Compound  Space group  Functional  Result
Li2YBiTe4  P2/m  r2SCAN+rVV10  Y-site V<sub>zz</sub> 0.46 ×10²¹ V/m²; η of the EFG at Y 0.94; Bi-site V<sub>zz</sub> 5.73 ×10²¹ V/m²; η of the EFG at Bi 0.13; Bi quadrupolar coupling magnitude 58.4 MHz; Bi NQR frequency ν<sub>NQR</sub> (highest line) 9.72 MHz
CaMg<sub>2</sub>Zn  No. 129  r2SCAN  ε<sub>1</sub> at 633 nm -21; imaginary dielectric function ε<sub>2</sub>(633 nm) 13